Calculated properties

Formula & System & Method & Remark & Thermochemical threshold energy at 0 K [eV] \\
\hline
gas-phase dissociative electron attachment e⁻ + SiCl3(dmae) → SiCl2(dmae)⁻ (as loosely held pieces) + Cl & dmae: 2-dimethylaminoethoxo & ωB97M-V//ωB97X-D3(BJ) & not checked against measurements & 2.29 \\